First-principles data

Task: estimate the HSE06 hybrid DFT result for Cs2Se2Br [C2/m].
Answer: calculated energy band gap 0.00 eV